Crystal	Space group	Theory	M_tot [μB per formula unit]
CmBO3	Pnma, No. 62	r²SCAN	0.00